{"compound": "Sr₂MgZrS₅", "space_group": "Cmc2₁", "method": "r²SCAN", "powder d_eff [pm/V]": 2.49, "maximum SHG coefficient d for parallel pump and harmonic polarizations [pm/V]": 4.41, "Miller's ratio [pm/V]": 0.026}
{"compound": "Al4(P2S6)3", "space_group": "C2", "method": "r2SCAN+rVV10", "enthalpy of formation [eV per atom]": -0.63}